Computed values

Compound & Case & Method & Remark & Lattice thermal conductivity [W/(m K)] & Isotopically pure lattice thermal conductivity [W/(m K)] & Lattice thermal conductivity in 100 nm grains [W/(m K)] & Lattice thermal diffusivity [mm²/s] & Isochoric heat capacity [MJ/(m³ K)] & Heat capacity weighted anharmonic linewidth percent of frequency \\
\hline
A15 V$_3$Co & T = 600 K & r2SCAN & metallic, and in good metals electrons carry most of the heat; by r2SCAN, their part is 31 W/(m K) at 300 K; the lattice part leaves out scattering by electrons, so may be too high & 39 & 39 & 27 & 12 & 3.28 & 0.25 \\